Calculated properties

otherwise H-covered Si(001)-2×1, band of the symmetric B-H stretch of BH2 bonded to Ge and Si (one mode per cell) at the reacting site after the step BH3(g) → BH2* + H* (at the two atoms of one dimer (bare Si and bare Ge)), 2.4 nm² cell | rev-vdW-DF2 (remark: not checked against measurements; the product may have lower forms) | IR band intensity per simulation cell (electric field along the surface normal): 17 km/mol